Computed values

1. tetragonal Hf2Co2Au intermetallic in P4/mbm, tetragonal, (100) face, 3.5 Å thick film: hybrid DFT (HSE06) (remark: doubtful) spin polarization near the Fermi level 18.65 %
2. MgZr3Co2 in P4/mmm, (101) surface, 5.9 Å film: DFT (r2SCAN) spin polarization near the Fermi level -9.82 %, largest atomic spin magnetic moment 0.972 Bohr magnetons
3. tetragonal TiVAl2 intermetallic in I4/mmm, tetragonal, (100) face, 5.8 Å thick film: DFT (r2SCAN) (remark: doubtful) spin polarization near the Fermi level -26.23 %, largest atomic spin magnetic moment 2.082 Bohr magnetons
4. orthorhombic europium platinum silicide (EuPt2Si2) in Fmmm, orthorhombic, neutral Eu on the Pt site, 30-atom host supercell: DFT (PBEsol) spin polarization near the Fermi level 9.09 %, net spin magnetisation per cell 6.763 Bohr magnetons, largest atomic spin magnetic moment 6.662 Bohr magnetons
5. RhCu2 in P-3m1, Fe substituting for Rh, 1 in 9: HSEsol (remark: doubtful) spin polarization near the Fermi level -4.69 %, net spin magnetisation per cell 3.179 Bohr magnetons
6. Mn3Rh intermetallic, thin film exposing the (111) face, thickness ~8 Å, Fe replacing the outermost Mn atoms: DFT (r2SCAN) spin polarization near the Fermi level -19.69 %, largest atomic spin magnetic moment 3.082 Bohr magnetons
7. FeCoAs4 in P2/m: OFR2 spin polarization near the Fermi level 5.87 %, largest atomic spin magnetic moment 0.490 Bohr magnetons
8. trigonal hafnium niobium tin sulfide (HfNbSn2S8) in P3m1, trigonal, vanadium atom occupying a Sn lattice site (site 2 of 2), site fraction 1/6: rVV10 (remark: doubtful) spin polarization near the Fermi level 4.12 %, net spin magnetisation per cell 1.881 Bohr magnetons
9. palladium telluride (PdTe), thin film exposing the (11-20) face, thickness ~10 Å, Fe replacing the outermost Pd atoms: DFT (LDA) (remark: doubtful) spin polarization near the Fermi level -29.67 %
10. (10-10) hexagonal Zr3Mn3Ge2Si surface in P-62m, hexagonal, 5.7 Å thick film: DFT (PBEsol) spin polarization near the Fermi level -27.66 %, largest atomic spin magnetic moment 2.696 Bohr magnetons
11. tetragonal RuCo2CuAl4 intermetallic in I4/mmm, tetragonal, (100) face, 3.9 Å thick film: DFT (PBEsol) spin polarization near the Fermi level -16.95 %, largest atomic spin magnetic moment 0.603 Bohr magnetons
12. Heusler FeCo2Ge in Fm-3m, cubic, Al atom occupying a Fe lattice site, site fraction 1/8: DFT (r2SCAN) (remark: doubtful) spin polarization near the Fermi level 41.77 %
13. hexagonal hafnium manganese oxide (Hf2MnO3) in P-62c, hexagonal: HSE03 (remark: doubtful) spin polarization near the Fermi level 52.13 %
14. trigonal europium cadmium antimonide (EuCd2Sb2) in P-3m1, trigonal, (0001) face, 14.9 Å thick film: DFT (LDA) spin polarization near the Fermi level 94.06 %, largest atomic spin magnetic moment 6.775 Bohr magnetons
15. tetragonal CoAgCu4 intermetallic in P4mm, tetragonal, (110) face, 7.3 Å thick film: r2SCAN+rVV10 (remark: doubtful) spin polarization near the Fermi level -18.06 %
16. ScVAu4 in P4/mmm, (110) surface, 9.7 Å film: hybrid DFT (HSE06) (remark: doubtful) spin polarization near the Fermi level -16.36 %
17. Mg2WMoO6 in R3, Ca substituting for Mg (site 1 of 2), 1 in 8: DFT (r2SCAN) spin polarization near the Fermi level -92.92 %, net spin magnetisation per cell 8 Bohr magnetons, largest atomic spin magnetic moment 1.772 Bohr magnetons
18. cubic gadolinium gallium oxide (Gd3GaO) in Pm-3m, cubic: DFT (PBEsol) spin polarization near the Fermi level -63.40 %, largest atomic spin magnetic moment 6.795 Bohr magnetons
19. rhombohedral barium vanadium oxide (BaVO3) in R-3m, rhombohedral: DFT (PBEsol) (remark: doubtful: the k-mesh, or the interpolation on it, may be too coarse) spin polarization near the Fermi level 10.52 %, largest atomic spin magnetic moment 0.162 Bohr magnetons
20. rhombohedral BaIr intermetallic in R-3m, rhombohedral, neutral Ba vacancy, 28-atom host supercell: DFT (r2SCAN) spin polarization near the Fermi level -12.63 %, largest atomic spin magnetic moment 0.634 Bohr magnetons
21. cubic MnGa12 intermetallic in Im-3, cubic, (001) face, 7.5 Å thick film: HSE12s spin polarization near the Fermi level -4.31 %, largest atomic spin magnetic moment 4.129 Bohr magnetons
22. CaCoSb2 in P4/nmm, Au substituting for Co, 1 in 8: r2SCAN+rVV10 spin polarization near the Fermi level -6.06 %, largest atomic spin magnetic moment 1.455 Bohr magnetons
23. monoclinic Mn2Fe3 intermetallic in C2/m, monoclinic, (100) face, 5.7 Å thick film: DFT (PBEsol) spin polarization near the Fermi level 23.52 %, largest atomic spin magnetic moment 2.395 Bohr magnetons
24. tetragonal uranium nickel phosphide (UNi2P2) in I4/mmm, tetragonal, Cu atom occupying a Ni lattice site, site fraction 1/10: DFT (PBEsol) spin polarization near the Fermi level 38.17 %